{"formula": "Ag-Au-Zn compound Ag5Au2Zn4", "sg": "#12", "xc": "DFT (r2SCAN)", "ε′(633 nm)": -18, "optical dielectric constant (imaginary part, 633 nm)": 6.2}
{"formula": "thorium aluminum hydride (Th2AlH4)", "sg": "#140", "xc": "DFT (r2SCAN)", "ε′(633 nm)": -5.0, "optical dielectric constant (imaginary part, 633 nm)": 23}
{"formula": "Mg-Ag-Al compound Mg2AgAl", "sg": "#47", "xc": "DFT (r2SCAN)", "ε′(633 nm)": -34, "optical dielectric constant (imaginary part, 633 nm)": 22}
{"formula": "calcium gold aluminum silicide (CaAu4Al8Si)", "sg": "#99", "xc": "DFT (r2SCAN)", "ε′(633 nm)": -0.16, "optical dielectric constant (imaginary part, 633 nm)": 5.9}